We ran PW91 on Sn2PbSi [P3m1] (at a pressure of 4.5 GPa) and found that its N(E) within ~0.2 eV of EF is 0.233 states/eV per atom and its mean Fermi velocity ⟨vF⟩ is 4.760 10⁵ m/s.
When VMo4 [Fmmm] (-3% strain applied along the [100] axis) is calculated with vdW-DF-cx, the N(E) within ~0.2 eV of EF is 0.581 states/eV per atom.
When Rb2Zn3GeAs4 [C222] is calculated with MS2 (remark: doubtful), the N(E) within ~0.2 eV of EF is 0.096 states/eV per atom.
When ordered W0.25Mo0.75 [C2/m] (-1.5% equibiaxial strain in (010)) is calculated with r2SCAN meta-GGA, the N(E) within ~0.2 eV of EF is 0.525 states/eV per atom, the E_strain is 11.50 meV atom⁻¹ and the mean in-plane stress σ∥ (positive = tensile) is -7.676 GPa.